Calculated properties

Calculations on Pca2_1 ZrO2:(Y,Sc) with 3.12% Y and 3.12% Sc on the cation sublattice and 1.56% charge-compensating V_O on the O sublattice (no applied stress, Zr30YScO63 quasirandom supercell (one configuration), homogeneous reversal via polar-spacer layer interchange) with r²SCAN+rVV10 yield a volume per cation at the transition state of 34.12 Å3 and a computed bandgap (at the transition state) of 4.1 eV. With a mean-field microkinetic model on r²SCAN+rVV10//rev-vdW-DF2 (worse than guessing on published processes), we obtain for thermal atomic layer deposition of Mo3Si from MoF5 followed by SiH2I2 on the Si-terminated Mo3Si(110) surface (doses: 10 Pa for 2 s then 100 Pa for 10 s, with 5 s purges) (remark: this model missed its lab check; growth from the precursor alone may be false; some by-products' volatility is assumed; saturation is unsure, as dense layers rebuild the surface; self-limited growth, off the film's composition; the amount may depend on the film's assumed reach) a net Mo atom uptake per ALD cycle at 300 °C of 13 atoms/nm², a net Si atom uptake per ALD cycle at 300 °C of 27 atoms/nm², a net Mo atom uptake per ALD cycle at 400 °C of 12 atoms/nm² and a net Si atom uptake per ALD cycle at 400 °C of 24 atoms/nm².